First-principles data

ordered Cd$_{0.5}$Zn$_{0.5}$O in #26, (010)-oriented surface, film thickness 6.0 Å by GGA-PBEsol -> specific surface energy 0.8 J m⁻²